InGaZnO4 (P2/m), Ga on Zn's site next to Zn on Ga's site, with its cations ordered, net spin 1 μB at charge +1 and 0 μB at charge 0, in a metastable form at charge 0 | r2SCAN (remark: one charge would lose its carrier to a band; such energies were too low in their lab check) | photon energy of vertical emission on electron capture at charge +1, if radiative: 1.46 eV | vertical optical ionization energy, hole to the valence band, initial charge state +1: 0.33 eV
BeSe (F-43m), in shear on (111) along [11-2], other stresses relaxed | RPBE | true shear stress at a shear strain of 21%: 6.47 GPa | true shear stress at a shear strain of 24.5%: 7.06 GPa | true shear stress at a shear strain of 28%: 7.55 GPa | true shear stress at a shear strain of 31.5%: 7.97 GPa | true shear stress at a shear strain of 35%: 8.31 GPa | true shear stress at a shear strain of 38.5%: 8.60 GPa
GaN with dual cation substitution by Sr (4.17%) and Hf (4.17%) in the layered-hexagonal (h-BN-type) phase, layers held planar, stress-free, one quasi-random Ga44Sr2Hf2N48 cell | LDA (remark: not checked against measurements) | lattice constant a: 3.336 angstrom | cell parameter c: 4.673 angstrom
(111)-oriented germanium in which every top surface atom carries one H atom, etch step (*Ge)GeH3 + *Ge-H → *Ge + *Ge + GeH4(g) (GeH4 leaving, with a neighbour's H; once the site has reacted with 2 H2), 1.25 nm² cell | transition-state theory on rev-vdW-DF2//r²SCAN+rVV10 (remark: r2SCAN+rVV10 missed its lab check on barriers) | log₁₀[k(25 °C)/s⁻¹] for the barrier-crossing step: -1.1 | log₁₀[k(250 °C)/s⁻¹] for the barrier-crossing step: 5.3 | log₁₀[k(600 °C)/s⁻¹] for the barrier-crossing step: 8.7
the aqueous oxidation of the Si-Si bond of Si(NH2)3-SiH3 (a cluster model of silicon-rich nitride) by peracetic acid, 3 further explicit waters, etchant at 1 mol/L, multistep oxidation | ωB97M-V/SMD//B3LYP-D4 (remark: this method missed its lab check) | contribution of the gas-phase electronic energy to Δ‡G at T = 25 °C: -18.5 kJ/mol | contribution of implicit solvation to the free energy of activation at 25 °C: -14.5 kJ/mol | zero-point correction to the Gibbs free energy barrier at 25 °C: 13.4 kJ/mol | ΔH_therm contribution to ΔG‡(25 °C): -1.7 kJ/mol | ΔG‡ − ΔH‡ at 25 °C (entropic term, −TΔS‡): 57.1 kJ/mol
single Co adatom on the Mo(110) surface alloy with 25 at.% Pt in the outermost layer | RPBE (remark: not checked against measurements; functionals disagree on its spin; the added element's arrangement is assumed) | hopping barrier along the easiest diffusion direction: 0.693 eV | adatom–substrate atom exchange barrier: 0.715 eV
perovskite-type SrTiO3/SrHfO3 superlattice with (110) interfaces, 2 and 2 cation planes in turn, stress-free, space group Pc, pseudocubic axes a ≤ b | PBEsol (remark: not checked against measurements; the cell is polar, so this may be a frozen ferroelectric's response; omits the quantum motion that keeps real SrTiO3 non-polar) | P_ion (formal charges): 12.5 μC cm⁻²
4H-SiC, Sc-O pair (Sc_Si–O_i), 4H polytype, charge 0, Cs symmetry, local vibrational mode: the 2nd highest of 2, mostly of atoms other than the defect's O | r2SCAN (remark: may lie within the host's longitudinal optical band) | fraction of the mode's kinetic energy on a C atom 1.36 Å from the defect's O atom: 0.71 | fraction of the mode's kinetic energy on a nearby Si atom (larger contribution of 2 such atoms): 0.10 | normalised kinetic energy distribution (KED) weight of the Si atom contributing less to the mode out of 2 nearby: 0.10
N on O's site in amorphous Ga-Zn oxide (Ga:Zn = 1:2), mean over sites | HSE06 (remark: a learned potential made the glass; not checked against measurements, and a related check on crystals missed; a single hole may be bound too weakly) | effective U of the defect: 0.25 eV
the reaction Ru(EtCp)* + O* → Ru* + cyclo[C(CH2CH3)(O)CHCHCHCH]* on Ru(10-15) | harmonic transition-state theory on RPBE//rev-vdW-DF2 (remark: an adsorbate's ring lies on the surface, and has nearly left its metal; the saddle is only one stage's, and another may be higher; the barrier may be far too high, as the path may not begin at the reactant's lowest pose; DFT didn't follow the whole path) | log₁₀(k1/s⁻¹), forward step, per site with θ = 1 for each adsorbed reactant, T = 200 °C: -13.4 | log₁₀(k1/s⁻¹), forward step, per site with θ = 1 for each adsorbed reactant, T = 300 °C: -8.8 | log₁₀(k1/s⁻¹), forward step, per site with θ = 1 for each adsorbed reactant, T = 400 °C: -5.6
In2O3(111) (bixbyite, hydroxylated, bridging OH: 3.4 nm⁻²), C atom (in C2H3O2; bonded to 2 O and C) of reacted acetic acid (split into C2H3O2 (on In) and H (on O)), coverage 0.56 per nm² | r²SCAN ΔSCF on r²SCAN+rVV10 geometries (remark: not checked against measurements; other products may be lower) | ΔBE_initial-state(C 1s) vs. C bonded to 2 O and C in AcOH(g): -0.20 eV
amorphous HfO2 film with Ti3AlC(001) top and bottom electrodes, Hf atom (bonded to 1 N at 2.04 Å and 5 O at 2.06 to 2.39 Å; bonded to the added N; 2.8 Å into the amorphous HfO2 from the electrode's outer plane) at N on O's site (1.6 Å into the amorphous HfO2 from the electrode's outer plane) in a stack | LAK ΔSCF on r²SCAN geometries (remark: atoms' shifts narrowly missed their lab check; one small model of the interface; the stack's own moments are left out; without the defect, a final state screened by an electron from the metal, up to 1 eV under the poorly screened one; the frozen core made Hf's shifts 21% too large in test molecules) | defect-induced shift in the Hf 4f binding energy of the same atom: -0.44 eV
the reaction Ti(N(CH3)2)2Cl2* → Ti(N(CH3)2)Cl2* + N(CH3)2* on Al-terminated γ-TiAl(110) precovered with 3.7 N(CH3)2 per nm², 1.37 nm² cell | RPBE//rev-vdW-DF2 (remark: the layer rearranges into a higher form than its reference, and a lower one may exist; it binds differently on the clean surface) | ΔETS relative to the clean surface (gas-phase reference for both): 5.55 eV
ordinary-density a-SiO2 constructed with a bond-switching algorithm, one HF molecule | PBE0-D3(BJ) on r²SCAN+rVV10 geometries (remark: not checked against measurements; the glass is a bond-switching model) | median permeation barrier over 5 cells (highest point on the lowest-barrier path through the glass, relative to the free gas): 0.07 eV | 5-cell median of the bottleneck energy on the easiest diffusion path through the glass, relative to the most stable site: 0.46 eV
ZrHfO4 (Pc), Sc-W pair (Sc_Hf–W_Hf), an ordered alloy, in its lowest form at each charge | HSE06 (remark: the supercell may bias an open shell's anisotropy; its two charges lie on unlike sites or axes; not checked against measurements) | (+1/0) charge transition level above the VBM at -1.5% hydrostatic volume change: 3.264 eV | (+1/0) charge transition level above the VBM at +1.5% hydrostatic volume change: 3.279 eV | ε(+1/0) − E_VBM at -2% biaxial (001) strain: 3.246 eV | thermodynamic transition level ε(+1/0) relative to the valence band maximum, uniaxial stress along [100] giving -1% strain: 3.224 eV | thermodynamic transition level ε(+1/0) relative to the valence band maximum, uniaxial stress along [100] giving +1% strain: 3.309 eV
ferroelectric orthorhombic (Pca2_1) ZrO2 with 1.56% uncompensated oxygen vacancies (per O site), (001) film at 0% biaxial strain, Zr32O63 cell, uniform polarization reversal with the polar and spacer layers swapping roles | PBEsol (remark: the same calculation in r2SCAN+rVV10 missed its lab check; real films switch at far lower fields) | ideal coercive field from the steepest point of the switching energy profile, forward: 11.1 MV/cm | intrinsic switching field from the maximum slope of the energy path, backward: 9.2 MV/cm
Cu2Al3 (P-3m1), free-standing 1.23 nm thick (11-20) film, 6 atomic layers, 300 K, current along [1-100] | RPBE on rescaled r²SCAN geometries (remark: not checked against measurements) | ballistic conductance per unit width for a Fermi level shift of -0.2 eV: 9.56 G₀/nm | ballistic conductance per unit width for a Fermi level shift of -0.1 eV: 8.32 G₀/nm | ballistic conductance per unit width for a Fermi level shift of +0.1 eV: 8.66 G₀/nm | ballistic conductance per unit width for a Fermi level shift of +0.2 eV: 9.55 G₀/nm
cyclo[CH2CH2CH2CHCHCH] adsorbed on Si-terminated hexagonal MoSi2(10-11) | RPBE//rev-vdW-DF2 (remark: the same calculation in rev-vdW-DF2 missed its lab check) | formation energy relative to CH4(g) and H2(g): 6.58 eV
cubic CdTe, Ru substitutional on Cd (Ru_Cd), net spin 1 μB at charge +1 and 2 μB at charge 0, in a metastable form at charge 0 | HSE06 | ΔQ (+1/0): 5.59 amu^½ Å | maximum displacement of any atom between the q = +1 and q = 0 geometries: 0.22 angstrom
Ir (Fm-3m), vacancy-trapped argon, Ar next to 12 Ir, including the vacancy's formation, Ar taken from Ar gas | r²SCAN+rVV10 on rescaled r²SCAN geometries (remark: not checked against measurements) | heat of solution without zero-point correction: 8.46 eV | solution energy including r2SCAN zero-point energy: 8.49 eV
Pd2Si (P-62m), Mn substitutional on Si (Mn_Si), the lowest of the inequivalent sites, rich limits set by the pure elements or spontaneous vacancies, ignoring other compounds | r2SCAN (remark: not checked against measurements) | dissolution energy of Mn from bulk Mn (Pd-rich): -1.22 eV | dissolution energy of Mn from bulk Mn (Si-rich): 0.85 eV
hexagonal La2O3 (P-3m1), C substitutional on La (C_La), net spin 0 μB at charge +1 and 1 μB at charge 0 | HISS (remark: one charge is never the lowest (negative U); this method missed its lab check) | (1+/0) donor level above the valence band: 5.37 eV | (1+/0) donor level below the conduction band: 0.52 eV
hydroxylated monoclinic ZrO2(-111) surface (4.5 bridging OH/nm²), O atom (bonded to C, and to Zr of the surface) of intact adsorbed tricarbonyl(1,3-cyclohexadiene)ruthenium, coverage 0.75 per nm² | HSE06 ΔSCF on r²SCAN+rVV10 geometries (remark: not checked against measurements) | core-level O 1s binding-energy shift (relative to O bonded to C in gaseous Ru(chd)(CO)3): -0.52 eV
pristine (0001) facet of α-phase Al2O3, surface Al atom (bonded to 3 O and H; 0.4 Å above the adsorbate-free surface's top heavy atom) beside intact adsorbed SiH3Cl, coverage 0.73 per nm² | HSE06 ΔSCF on r²SCAN+rVV10 geometries (remark: its lab check passed, but had no case like this; partly dissociated, with a bond stretched by over 18%; at best metastable, as a reacted form is lower; a bond of the surface opens) | Al 2p3/2 binding energy shift relative to the substrate peak: 0.44 eV